Simulation summary

Task: estimate the LAK on r2SCAN geometries result for an O atom (bonded to 2 In and 1 Ga at 1.95 to 2.07 Å) in InGaZnO4 (amorphous, low density, 5.24 g/cm³) (defect-free, melt-quenched sample 6) (remark: such values missed their lab check; a learned potential made the glass).
Answer: ¹⁷O QCC (C_Q) 4.94 MHz